Calculated properties

According to PBEsol on HSE06 geometries, a vacancy–silicon defect pair (V_In–Si_Ga) in monoclinic IGZO in #10 (Ga and Zn ordered in rows, charge -1, spin 1/2, on the In site with 6 O at a mean 2.19 Å, about C1 symmetry, nucleus: Zn with 5 O at 1.96 to 2.18 Å, 2.02 Å from the atom with the most spin) (remark: the isotropic part lacks core polarization) has a ⁶⁷Zn isotropic hyperfine interaction A_iso of -21.4 MHz and a ⁶⁷Zn anisotropic hyperfine constant b (A∥ = a + 2b) of 4.37 MHz.
At the PBEsol on HSE06 geometries level, the oxygen self-interstitial (Oᵢ) in zinc oxide (charge +1, spin 1/2, about C1 symmetry, nucleus: Zn with 4 O at 1.91 to 2.07 Å, 2.07 Å from the atom with the most spin, mean of 2 alike) (remark: the isotropic part lacks core polarization) shows a ⁶⁷Zn isotropic hyperfine interaction A_iso of -5.98 MHz and a ⁶⁷Zn anisotropic hyperfine constant b (A∥ = a + 2b) of 1.83 MHz.